Computed values

Task: estimate the r²SCAN+rVV10//rev-vdW-DF2 result for the reaction ZrCp2* → Zr(Cp)* + (Cp)* on Si-terminated ZrSi2(021) (axes c < a < b) (remark: this method puts whole depositions too far uphill).
Answer: Δ_rE for separately adsorbed species -0.20 eV

Q: What does rev-vdW-DF2//r²SCAN+rVV10 give for the reaction O-H* + MoO2Cl2 → O-MoO2Cl* + HCl at a full inhibitor layer of hexamethyldisilazane (bound by SiMe3(NHSiMe3) + H* → SiC3H9* + SiC3H11N; 2.7 per nm²) on a-Al2O3 with a surface OH coverage of 7.2 per nm² (surface cell area 1.11 nm²) (remark: not checked against measurements; one patch of a glass that a learned potential made; the slab has a lower form)?
A: The overall energy change of reaction from isolated reactants to isolated products is 0.39 eV.

Q: What does rev-vdW-DF2//r²SCAN+rVV10 give for the reaction Cl* + H* → HCl(g) (recombinative desorption) at the two atoms of one dimer (Ge-Cl and Ge-H) on otherwise H-covered Si0.5Ge0.5(001)-2×1, strained to the lattice of Si (−2.0%) (2.36 nm² cell) (remark: not checked against measurements; one random arrangement of the alloy)?
A: The reaction energy to the separated products is 1.72 eV, the energy of reaction to the adsorbed products (desorption not included) is 1.48 eV and the desorption energy of the volatile product is 0.24 eV.

Q: What does rev-vdW-DF2//r²SCAN+rVV10 give for the reaction HfCl4 → HfCl3* + Cl* at a full inhibitor layer of trimethoxy(propyl)silane (bound by Si(nPr)(OMe)3 → SiC5H13O2* + CH2O* + ½ H2; 2.0 per nm²) on pristine W(110) (surface cell area 1.48 nm²) (remark: not checked against measurements; the inhibitors move aside, over an unknown barrier)?
A: The energy of the adsorbed products relative to the separated reactants is -1.15 eV.